compound, case, method, remark, result
"m-ZrO2 (-101) slab in vacuum (P21/c, 3 cation layers)", bare, r²SCAN+rVV10, "this method missed its lab check; the film left that phase as it relaxed, and what it became depends on the search", "percentage change from bulk in the separation of cation layers 1 and 2 (labelled from the surface inwards, mean of upper and lower faces) -14.9 %"
"m-HfO2 (-101) slab in vacuum (P21/c, 10 cation layers)", bare, r²SCAN+rVV10, this method missed its lab check, "percentage change from bulk in the separation of cation layers 1 and 2 (labelled from the surface inwards, mean of upper and lower faces) -9.1 %; percentage change from bulk in the separation of cation layers 2 and 3 (labelled from the surface inwards, mean of upper and lower faces) -0.9 %; percentage change from bulk in the separation of cation layers 3 and 4 (labelled from the surface inwards, mean of upper and lower faces) 0.9 %; percentage change from bulk in the separation of cation layers 4 and 5 (labelled from the surface inwards, mean of upper and lower faces) -0.6 %; percentage change from bulk in the separation of cation layers 5 and 6 (labelled from the surface inwards, mean of upper and lower faces) -0.2 %"